DFT results

[Pb(NO3)(OH)(H2O)3] dissolved in water, pentagonal pyramidal, singlet, ligand bound by 2 O; ligand, in any protonation state: nitrate / B3LYP-D4/C-PCM with 12 explicit outer waters / average Pb–O bond distance to the ligand: 2.892 Å / mean Pb–O(hydroxo) distance: 2.268 Å / mean Pb–O(water) bond distance: 2.632 Å / number of H-bonds donated to outer-shell waters: 6 / number of hydrogen bonds donated to the solute by outer-shell water molecules: 6